Simulation summary

wurtzite ZnO (space group P63mc), Na on Zn's site next to S on O's site, charge 0, spin 1/2, about C3v symmetry, nucleus: Zn with 4 O at 1.94 to 2.01 Å, 5.04 Å from the atom with the most spin, mean of 3 alike by hybrid DFT (HSE06) (remark: this charge is never the stable one; the isotropic part lacks core polarization) -> isotropic ⁶⁷Zn hyperfine coupling a -2.63 MHz, axial ⁶⁷Zn hyperfine coupling b (A∥ = a + 2b) 0.38 MHz